When tetragonal CaNiRuGe$_2$ (1 0 0) in I$\bar{4}$m2 (4.0 Å thick film) is calculated with r2SCAN+rVV10, the WF is 4.4 eV.

When the (11-20) surface of SrCu2Sn in P63/mmc (8.8 Å film) is calculated with HSE, the WF is 3.6 eV.

When tetragonal Y$_5$CuGa$_4$ (1 0 1) in P4/mmm (13.7 Å thick film) is calculated with HSE, the WF is 3.5 eV.

We ran GGA-PBEsol on rhombohedral Pd$_4$Ag (10$\bar{1}$1) in R$\bar{3}$m (4.8 Å thick film) and found that its WF is 5.1 eV.

We ran GGA-PBEsol on tetragonal RuCo$_2$Al$_3$ (1 1 0) in P4/mmm (6.1 Å thick film) and found that its WF is 4.9 eV.

We ran optB88-vdW on the (11-20) surface of TiNbCAs in P-3m1 (4.9 Å film) and found that its WF is 4.1 eV.

When the (110) surface of AuAgSb in F-43m (18.2 Å film) is calculated with HSEsol, the WF is 4.9 eV.

We ran HSE on the (11-20) surface of Y4RuCu2Zn in R-3m (9.7 Å film) and found that its WF is 3.2 eV.

When a thin (110)-oriented layer of Sr$_2$CaMg$_3$ (thickness: approx. 9 Å, indexing: ordered cell) is calculated with HSE, the WF is 3.0 eV.

When tetragonal WRhNi$_6$ (1 0 0) in I4/mmm (5.5 Å thick film) is calculated with r²SCAN (remark: doubtful), the WF is 4.8 eV.

We ran mBEEF on a thin (110)-oriented layer of MnFe$_2$PdNi$_2$ (with a thickness of about 7 Å) and found that its WF is 4.5 eV.

When cubic WMn$_2$Ga (1 1 0) in Fm$\bar{3}$m (4.1 Å thick film) is calculated with HSE (remark: doubtful), the WF is 4.7 eV.